First-principles data

With r2SCAN meta-GGA, we obtain for the (111) surface of pyrite-type PdSb₂ a specific surface energy of 0.8 J m⁻².
With r2SCAN+rVV10, we obtain for the (11-21) surface of Sc3RhAl3Ge2 (P-62m) a specific surface energy of 1.7 J m⁻².
Calculations on the (110) surface of HgIn2S4 (Fd-3m) with r2SCAN+rVV10 (remark: may be polar) yield a specific surface energy of 0.6 J m⁻².
Calculations on the (001) surface of tetragonal Y₄P₃S (I4/mmm, no. 139) with r2SCAN meta-GGA yield a specific surface energy of 0.8 J m⁻².